First-principles data

r²SCAN gives Sc3GaO (P63/mmc) a lattice parameter along the a axis of 6.126 Å, a cell parameter along the c axis of 5.100 Å, a density of 4.420 g/cm^3 and a mean distance to the closest neighbouring atom of 2.371 Å.

PBEsol predicts that In6P3BiSb2 (P3m1) (remark: without LO-TO splitting) has a highest Γ-point phonon frequency of 303 cm-1.

PBEsol predicts that tetragonal Cs$_2$AgBr (P4/mmm) has a minimum optical phonon frequency ω$_{min}$ at the Γ point (imaginary modes negative) of 39.63 cm-1, an orientationally averaged electronic relative permittivity ε$_r$,∞ of 5.112 and a n$_{avg}$ (long-wavelength limit, mean over directions) of 2.261.

HSE06 predicts that monoclinic Ba$_2$PdPtH$_8$ (C2/m) has a calculated band gap of 2.96 eV.

PBEsol predicts that tetragonal LiBeP (P4/nmm) (+0.75% uniaxial strain along [001]) (remark: doubtful) has a c-axis component of the lattice thermal conductivity tensor at room temperature of 5.074 W/(m·K).

PBEsol gives InAuNiSn (P3m1) (+0.75% biaxial strain in the (11-20) plane) a λ$_e$-ph of 0.382 and an electron MFP at room temperature of 11.43 nm.

r²SCAN gives CdSiF6 (R-3) (on the lattice of HgSiF6) (remark: without LO-TO splitting) a highest Γ-point phonon frequency of 709 cm-1.

SG4 gives rhombohedral LaAlO$_3$ (remark: without LO-TO splitting) a highest Γ-point phonon frequency of 756 cm-1.